DFT results

crystal  symmetry  functional  RPA reaction energy for release of solid Zn [eV per Zn atom]
Rh2Zn5  R-3m  the RPA on a reaction (on r2SCAN's orbitals)  0.02